DFT results

With r2SCAN+rVV10, we obtain for Sr2MnAs2 in Ibam a cell volume per atom of 26.9 Å3/atom.